Calculated properties

[r2SCAN meta-GGA] Nd2Co13Ru4 (R3m): lowest antisite pair formation energy = -0.29 eV
[r2SCAN meta-GGA] La2Al3Si (P6/mmm), elements: metals: lowest antisite pair formation energy = 0.11 eV
[r2SCAN meta-GGA] MnGa2 (P4/mmm): lowest antisite pair formation energy = 1.50 eV
[r2SCAN meta-GGA] Mo3Si4 (I4/mmm): lowest antisite pair formation energy = 3.81 eV